r²SCAN on HSE06 geometries run on C (Fd-3m), N on C's site next to Si on C's site, charge 0, spin 1/2, about Cs symmetry, nucleus: C with 4 C at 1.49 to 1.55 Å, 1.49 Å from the atom with the most spin (remark: in a test radical the isotropic part was over 25% off the all-electron value) finished: isotropic ¹³C hyperfine coupling constant = -18.0 MHz, dipolar ¹³C hyperfine coupling constant T (A∥ = a_iso + 2T) = 0.80 MHz